Computed values

Crystal, Space group, Case, Functional, Result, lab value
tetragonal ZrOS, -, "gap: HSE06, wavelength: 589, thickness: 500", r2SCAN with independent particles and HSE06's gap, spread of the absorption onset energy E_onset between polarisations 0.35 eV; α at λ = 589 nm 0.51 per μm; photovoltaic efficiency limit for an absorber thickness of 500 nm 13.9 %; ion-clamped dielectric constant within the independent-particle approximation (IPA) 8.67, -
triclinic Cu8InGa7O16, "P1, no. 1", "gap: HSE06, wavelength: 589, thickness: 500", r2SCAN with independent particles and HSE06's gap, spread of the absorption onset energy E_onset between polarisations 0.08 eV; α at λ = 589 nm 14.04 per μm; photovoltaic efficiency limit for an absorber thickness of 500 nm 31.0 %; ion-clamped dielectric constant within the independent-particle approximation (IPA) 5.59, -
monoclinic CuIn5Te8, "C2, no. 5", "gap: HSE06, wavelength: 589, thickness: 500", r2SCAN with independent particles and HSE06's gap, spread of the absorption onset energy E_onset between polarisations 0.57 eV; α at λ = 589 nm 15.83 per μm; photovoltaic efficiency limit for an absorber thickness of 500 nm 23.2 %; ion-clamped dielectric constant within the independent-particle approximation (IPA) 9.40, -
wurtz-stannite Cu2CdSiSe4, -, "gap: HSE06, wavelength: 589, thickness: 500", r2SCAN with independent particles and HSE06's gap, spread of the absorption onset energy E_onset between polarisations 0.16 eV; α at λ = 589 nm 3.81 per μm; photovoltaic efficiency limit for an absorber thickness of 500 nm 26.6 %; ion-clamped dielectric constant within the independent-particle approximation (IPA) 7.11, -
Cu2MgSiS4, Pmn21, "gap: HSE06, wavelength: 589, thickness: 500", r2SCAN with independent particles and HSE06's gap, spread of the absorption onset energy E_onset between polarisations 0.20 eV; α at λ = 589 nm 0.00 per μm; photovoltaic efficiency limit for an absorber thickness of 500 nm 2.3 %; ion-clamped dielectric constant within the independent-particle approximation (IPA) 5.69; V_d 15.7, -
orthorhombic NaMnVO4, "Pnma, no. 62", "gap: HSE06, wavelength: 589, thickness: 500", r2SCAN+U with independent particles and HSE06's gap, spread of the absorption onset energy E_onset between polarisations 0.02 eV; α at λ = 589 nm 0.00 per μm; photovoltaic efficiency limit for an absorber thickness of 500 nm 0.9 %; ion-clamped dielectric constant within the independent-particle approximation (IPA) 4.15; V_d 15.4, -
inverse trirutile Cr2WO6, P42/mnm, "gap: own, wavelength: 589, thickness: 500", r2SCAN+U with independent particles and r2SCAN+U's gap, spread of the absorption onset energy E_onset between polarisations 0.11 eV; α at λ = 589 nm 0.44 per μm; photovoltaic efficiency limit for an absorber thickness of 500 nm 13.2 %; ion-clamped dielectric constant within the independent-particle approximation (IPA) 6.54, -
MgInGaO4, R3m, "gap: HSE06, wavelength: 589, thickness: 500", r2SCAN with independent particles and HSE06's gap, spread of the absorption onset energy E_onset between polarisations 0.31 eV; α at λ = 589 nm 0.00 per μm; photovoltaic efficiency limit for an absorber thickness of 500 nm 0.1 %; ion-clamped dielectric constant within the independent-particle approximation (IPA) 3.44; V_d 32.7, -
chalcopyrite AgGaSe2, -, "gap: HSE06, wavelength: 589, thickness: 500", r2SCAN with independent particles and HSE06's gap, spread of the absorption onset energy E_onset between polarisations 0.26 eV; α at λ = 589 nm 5.20 per μm; photovoltaic efficiency limit for an absorber thickness of 500 nm 28.6 %; ion-clamped dielectric constant within the independent-particle approximation (IPA) 7.18, electronic permittivity = 6.8 (298 K)
rhombohedral CaPtF6, "R-3, no. 148", "gap: HSE06, wavelength: 589, thickness: 500", r2SCAN with independent particles and HSE06's gap, spread of the absorption onset energy E_onset between polarisations 0.07 eV; α at λ = 589 nm 0.00 per μm; photovoltaic efficiency limit for an absorber thickness of 500 nm 0.0 %; ion-clamped dielectric constant within the independent-particle approximation (IPA) 2.50; V_d 50.7, -